Within ωB97M-V/C-PCM//B3LYP-D4, the aqueous Si(OSiH$_{3}$)F$_{2}$-OSiH$_{3}$ + H$_{3}$PO$_{4}$ + H$_{3}$O⁺ reaction (Si–O cleavage, SiO$_{2}$ cluster model) (3 additional explicit water molecules, 1 M preassociated etchant, associative pathway) (remark: this method missed its lab check) is found to have an effective activation Gibbs energy at 25 °C (maximum rise above the lowest preceding minimum, reactants included) of 80.7 kJ/mol and a common logarithm of the transition-state theory (TST) rate per bond per second with 1 molar pre-associated etchant at 25 °C of -1.3.
Within PBE0-D3(BJ)/SMD//B3LYP-D4, the aqueous cleavage of the Ge-Si bond of GeHF2-SiH3 (a cluster model of SiGe) by HF (3 further explicit waters, etchant at 1 mol/L, an alternative to the lowest path found, associative path) (remark: this method missed its lab check; ωB97M-V's barriers for Ge and SiGe are far above those from measured etch rates) is found to have an effective activation Gibbs energy at 25 °C (maximum rise above the lowest preceding minimum, reactants included) of 182.9 kJ/mol.
hydrolytic cleavage of the tantalum–oxygen bond of the Ta$_{2}$O$_{5}$ model compound TaO(OH)$_{2}$-OTaO(OH)$_{2}$ facilitated by aqueous NH$_{3}$ (3 more waters included explicitly, 1 mol dm⁻³ etchant, proceeds by hydrolysis) was studied in PBE0-D3(BJ)/SMD//B3LYP-D4 (remark: this method missed its lab check; rough, as its top isn't a saddle; the metal has fewer neighbors than in many solids, so may react far more easily than its film; the metal may hold too few waters; ωB97M-V's barriers on metals are below measured ones; forms with a further bridge, which can be much lower, were left out), where its effective activation Gibbs energy at 25 °C (maximum rise above the lowest preceding minimum, reactants included) equals 55.8 kJ/mol and its per-bond log10 TST rate (rate in s⁻¹) for 1 M etchant at T = 25 °C equals 3.0.
Within LC-ωPBE-D3(BJ)/SMD//B3LYP-D4, the silicon nitride wet-etch step in which H2O cleaves the Si-N bond of the model cluster Si(NH$_{2}$)$_{3}$-NHSiF$_{3}$ in aqueous solution (extra explicit H2O: 3, medium: pure water, mechanism: associative) (remark: this method missed its lab check; probably overstates the barrier, as another protonated group would leave first; ωB97M-V's Si-N barriers are far below those from measured etch rates) is found to have a ΔG‡ at 25 °C (maximum rise in G from the reactants or any prior on- or off-path minimum) of 99.9 kJ/mol and a log10(k$_{Eyring}$/s⁻¹) per bond at 25 °C in pure water of -4.7.
Within r²SCAN-D4/SMD//B3LYP-D4, the aqueous oxidation of the Si-Ge bond of SiH2(OH)-Ge(SiH3)3 (a cluster model of SiGe) by H2O2 (3 further explicit waters, etchant at 1 mol/L, an alternative to the lowest path found, multistep oxidation) (remark: this method missed its lab check; ωB97M-V's barriers for Ge and SiGe are far above those from measured etch rates) is found to have an effective activation Gibbs energy at 25 °C (maximum rise above the lowest preceding minimum, reactants included) of 61.0 kJ/mol.
Within r²SCAN-D4/SMD//B3LYP-D4, the breaking of the Si-O bond in Si(OH)$_{3}$-OB(OH)$_{3}$⁻ (a model cluster for borosilicate glass) by HF$_{2}$⁻ in aqueous solution (microsolvated by 3 extra waters, 1 mol/L etchant, associative route) (remark: this method missed its lab check; continuum solvation is poor at so high a charge) is found to have an effective activation Gibbs energy at 25 °C (maximum rise above the lowest preceding minimum, reactants included) of 52.9 kJ/mol and a per-bond log10 TST rate (rate in s⁻¹) for 1 M etchant at T = 25 °C of 3.5.
aqueous Hf-O scission with HF$_{2}$⁻ as the etching species (Hf(OH)$_{3}$-OHf(OH)$_{3}$ cluster for HfO$_{2}$) (no further explicit waters, etchant at 1 mol/L, a path on which the metal first binds the new group) was studied in r²SCAN-D4/SMD//B3LYP-D4 (remark: this method missed its lab check; the metal has fewer neighbors than in many solids, so may react far more easily than its film; the metal may hold too few waters; with so few waters the separated reactants lie too high, so the etchant seems too reactive; ωB97M-V's barriers on metals are below measured ones; forms with a further bridge, which can be much lower, were left out), where its effective activation Gibbs energy at 25 °C (maximum rise above the lowest preceding minimum, reactants included) equals 58.0 kJ/mol and its per-bond log10 TST rate (rate in s⁻¹) for 1 M etchant at T = 25 °C equals 2.6.
the aqueous cleavage of the Si-O bond of Si(OH)2-O in the ring Si(OH)2O(SiH2O)4 (a cluster model of SiO2) by HF with H3O⁺ (3 additional explicit water molecules, 1 M preassociated etchant, associative pathway) was studied in PBE0-D3(BJ)/SMD//B3LYP-D4 (remark: this method missed its lab check), where its effective activation Gibbs energy at 25 °C (maximum rise above the lowest preceding minimum, reactants included) equals 66.2 kJ/mol and its common logarithm of the transition-state theory (TST) rate per bond per second with 1 molar pre-associated etchant at 25 °C equals 1.2.
Within r²SCAN-D4/SMD//B3LYP-D4, the GeH(SiH$_{3}$)$_{2}$-GeH$_{3}$ + HF reaction in water (Ge-Ge cleavage, SiGe cluster model) (extra explicit H2O: 3, etchant: 1 mol/L, pathway: direct, no adduct) (remark: this method missed its lab check; ωB97M-V's barriers for Ge and SiGe are far above those from measured etch rates) is found to have an effective activation Gibbs energy at 25 °C (maximum rise above the lowest preceding minimum, reactants included) of 164.6 kJ/mol and a per-bond log10 TST rate (rate in s⁻¹) for 1 M etchant at T = 25 °C of -16.0.
Within PBE0-D3(BJ)/SMD//B3LYP-D4, the aqueous cleavage of the Si-O bond of Si(OCH3)2(CH2OC(O)(CH2CH2CH3))-OCH3 by acid hydrolysis with H3O⁺ (microsolvated by 3 extra waters, 1 mol/L etchant, associative route) (remark: this method missed its lab check; probably too high, as the hydronium must stay beside the bond) is found to have an effective activation Gibbs energy at 25 °C (maximum rise above the lowest preceding minimum, reactants included) of 69.8 kJ/mol and a per-bond log10 TST rate (rate in s⁻¹) for 1 M etchant at T = 25 °C of 0.6.
aqueous-phase scission of the gallium–oxygen bond in Ga(OH)$_{2}$(H$_{2}$O)-OGa(OH)$_{2}$(H$_{2}$O) (a molecular model for Ga$_{2}$O$_{3}$) by H$_{3}$PO$_{4}$ (3 additional explicit water molecules, 1 M etchant, alternative to the lowest pathway found, incoming group binds to the metal first) was studied in LC-ωPBE-D3(BJ)/SMD//B3LYP-D4 (remark: this method missed its lab check; the metal has fewer neighbors than in many solids, so may react far more easily than its film; the metal may hold too few waters; ωB97M-V's barriers on metals are below measured ones; forms with a further bridge, which can be much lower, were left out), where its effective activation Gibbs energy at 25 °C (maximum rise above the lowest preceding minimum, reactants included) equals 30.1 kJ/mol.
Within ωB97M-V/C-PCM//B3LYP-D4, the Si–O bond-breaking reaction of the SiO$_{2}$ model cluster Si(OSiH$_{3}$)(OH)$_{2}$-OSiH$_{3}$ with HF and H$_{3}$PO$_{4}$ in water (3 additional explicit water molecules, 1 M preassociated etchant, associative pathway) (remark: this method missed its lab check) is found to have an effective activation Gibbs energy at 25 °C (maximum rise above the lowest preceding minimum, reactants included) of 67.4 kJ/mol and a common logarithm of the transition-state theory (TST) rate per bond per second with 1 molar pre-associated etchant at 25 °C of 1.0.
Within r²SCAN-D4/SMD//B3LYP-D4, the aqueous cleavage of the Si-Si bond of Si(SiH3)(PH2)(OH)-SiH3 (a cluster model of silicon with phosphorus) by F⁻ (explicit solvation by 3 further H2O, 1 mol dm⁻³ etchant, associative mechanism as an alternative to the lowest route found) (remark: this method missed its lab check) is found to have an effective activation Gibbs energy at 25 °C (maximum rise above the lowest preceding minimum, reactants included) of 70.8 kJ/mol.
Within LC-ωPBE-D3(BJ)/SMD//B3LYP-D4, the rupture of the Si–N bond of Si(OSiH$_{3}$)$_{2}$(NH$_{2}$)-NHSiH$_{3}$ (a model cluster for silicon oxynitride) by a water molecule with the aid of H$_{3}$PO$_{4}$ in aqueous solution (microsolvated by 3 extra waters, 1 mol/L etchant, associative route) (remark: this method missed its lab check; probably overstates the barrier, as another protonated group would leave first; ωB97M-V's Si-N barriers are far below those from measured etch rates) is found to have an effective activation Gibbs energy at 25 °C (maximum rise above the lowest preceding minimum, reactants included) of 38.5 kJ/mol and a per-bond log10 TST rate (rate in s⁻¹) for 1 M etchant at T = 25 °C of 6.0.
Within LC-ωPBE-D3(BJ)/SMD//B3LYP-D4, aqueous-phase scission of the germanium–oxygen bond in GeH$_{2}$(SiH$_{3}$)-OH (a molecular model for SiGe) by HF (microsolvated by 3 extra waters, 1 mol/L etchant, associative route) (remark: this method missed its lab check) is found to have an effective activation Gibbs energy at 25 °C (maximum rise above the lowest preceding minimum, reactants included) of 62.1 kJ/mol and a per-bond log10 TST rate (rate in s⁻¹) for 1 M etchant at T = 25 °C of 1.9.
Within ωB97M-V/C-PCM//B3LYP-D4, the Si–O bond-breaking step in the wet etching of SiO$_{2}$ (modeled by the Si(OH)$_{3}$-OSiH$_{3}$ cluster) by aqueous HO$_{2}$⁻ with retention of the etchant's O–O bond (microsolvated by 3 extra waters, 1 mol/L etchant, associative route) (remark: this method missed its lab check) is found to have an effective activation Gibbs energy at 25 °C (maximum rise above the lowest preceding minimum, reactants included) of 60.1 kJ/mol and a per-bond log10 TST rate (rate in s⁻¹) for 1 M etchant at T = 25 °C of 2.3.